formula  system  functional  remark  result
ZnO  substitutional Cd on the Zn site, neutral, averaged over directions  r²SCAN + T-matrix and Boltzmann transport  this method missed its lab check  phonon thermal conductivity at 300 K and a defect density of 1 × 10¹⁷ cm⁻³ 48.1 W/m·K; κph (T = 300 K, n_def = 1 × 10¹⁸ cm⁻³) 47.7 W/m·K; lattice thermal conductivity κl (300 K, 1e19 defects/cm³) 44.8 W/m·K; κL at 300 K with 1 × 10²⁰ defects/cm³ 33.8 W/m·K; κph (T = 300 K, n_def = 1 × 10²¹ cm⁻³) 17.0 W/m·K
NH3 adsorbate on the Co/Si-terminated CoSi(100) facet  -  rev-vdW-DF2  this method missed its lab check on binding energies  free energy of adsorption with harmonic vibrational contributions at 200 °C and 10 Pa -0.04 eV; free energy of adsorption with harmonic vibrational contributions at 300 °C and 10 Pa 0.18 eV; free energy of adsorption with harmonic vibrational contributions at 400 °C and 10 Pa 0.41 eV
bare Ru(0001) surface  reaction Ru(dmbd)(CO)3 → Ru(dmbd)(CO)3* (between the inhibitors; Ru(dmbd)(CO)3 = tricarbonyl(2,3-dimethylbutadiene)ruthenium) at a full inhibitor layer of (dimethylamino)trimethylsilane (bound by SiMe3(NMe2) → SiC5H14N* + ½ H2; 1.9 per nm²), 1.57 nm² cell  rev-vdW-DF2//r²SCAN+rVV10  not checked against measurements; the inhibitors move aside, over an unknown barrier; the top may be a constrained point on the way into the layer  transition-state level, with the zero of energy at the separated reactants 0.98 eV; reaction barrier from the adsorbed state 1.43 eV
splitting of chemisorbed SiBr3 into adsorbed SiBr2 and a bromine adatom on Si-terminated Mo3Si(110)  -  harmonic transition-state theory on rev-vdW-DF2  this method missed its lab check on barriers  200 °C forward rate constant, log10(k/s⁻¹) 10.7; 300 °C forward rate constant, log10(k/s⁻¹) 11.0; 400 °C forward rate constant, log10(k/s⁻¹) 11.3; log10 of the backward rate constant in site⁻¹ s⁻¹ at 300 °C and unit coverages 11.1